{"formula": "Al2GeCl8", "sg": "C2/m", "xc": "r2SCAN+rVV10", "calculated minimum direct band gap [eV]": 4.26}
{"formula": "monoclinic TiCuTlSe₃", "sg": "P2₁/m, No. 11", "xc": "DFT (r2SCAN)", "calculated minimum direct band gap [eV]": 0.39, "calculated band gap with SOC [eV]": 0.30}
{"formula": "monoclinic Cs₂AsF₈", "sg": "C2/m, No. 12", "xc": "hybrid DFT (HSE06)", "calculated minimum direct band gap [eV]": 4.39}
{"formula": "BaSr2Si3O9", "sg": "P-1", "xc": "hybrid DFT (HSE06)", "calculated minimum direct band gap [eV]": 6.25, "calculated band gap with SOC [eV]": 6.25}
{"formula": "tetragonal Hf₂Ce₂O₅S₂", "sg": "I4/mmm, No. 139", "xc": "hybrid DFT (HSE06)", "calculated minimum direct band gap [eV]": 2.49}
{"formula": "TlGdBeF6", "sg": "P21/m", "xc": "DFT (r2SCAN)", "calculated minimum direct band gap [eV]": 5.47, "calculated band gap with SOC [eV]": 5.26}
{"formula": "triclinic ScAu₃O₆", "sg": "P1̄, No. 2", "xc": "hybrid DFT (HSE06)", "calculated minimum direct band gap [eV]": 2.57, "calculated band gap with SOC [eV]": 2.52, "calculated E_g^dir (with SOC) [eV]": 2.52}
{"formula": "rhombohedral Ni₃Li₃IO₈", "sg": "R3̄m, No. 166", "xc": "hybrid DFT (HSE06)", "calculated minimum direct band gap [eV]": 2.72, "calculated band gap with SOC [eV]": 2.71}